{"compound": "tetragonal GaInLi2Se4", "space_group": "No. 121", "method": "r2SCAN meta-GGA", "calculated minimum vertical band gap [eV]": 1.381}
{"compound": "triclinic BiGaO8V2", "space_group": "No. 2", "method": "M05-2X", "calculated minimum vertical band gap [eV]": 6.186}